{"compound": "zircon-type ZrSiO₄", "system": "gallium on the zirconium site", "method": "DFT-HSE06", "remark": "a further charge may be stable; not checked against measurements", "highest stable charge [e]": 1}
{"compound": "4H-SiC", "system": "titanium interstitial defect", "method": "r2SCAN with HSE06 band edges", "remark": "a lower state may be missing", "highest stable charge [e]": 4, "lowest stable charge [e]": 0.00}